First-principles data

CaCuF6 (R-3, No. 148), -0.8% biaxial strain parallel to (0001)
functional: hybrid DFT (HSE06)
remark: doubtful: the run may have ended in a false, metastable or unconverged electronic or spin state
DOS spin polarization near EF: 100 %
maximum local spin moment: 0.866 μB